m-hafnium oxide, La(Hf)-N(O) complex, charge -1, spin 1/2, on the O site with 4 Hf at a mean 2.20 Å, about C1 symmetry, nucleus: Hf with 6 O at 2.05 to 2.24 Å and 1 N at 2.24 Å, 2.24 Å from the atom with the most spin
functional: PBEsol on HSE06 geometries
remark: this charge is never the stable one
N↑ − N↓ in the atom's Voronoi cell: -0.003 electrons

4H-silicon carbide, S(C)-Ti(Si) complex, 4H polytype, charge +1, spin 1/2, on the quasi-cubic site of C and the quasi-cubic site of Si, about Cs symmetry, nucleus: C with 3 Si at 1.83 to 1.84 Å and 1 Ti at 2.04 Å, 2.04 Å from the atom with the most spin, mean of 2 alike
functional: r2SCAN on HSE06 geometries
remark: not fully relaxed
N↑ − N↓ in the atom's Voronoi cell: 0.028 electrons